| crystal | theory | remark | surface reaction energy ΔE, each adsorbate in its own cell [eV] |
|---|---|---|---|
| the reaction CH3C(C)C* → CH3CC* + C* on Ru(0001) | optB88-vdW//rev-vdW-DF2 | not checked against measurements | -0.23 |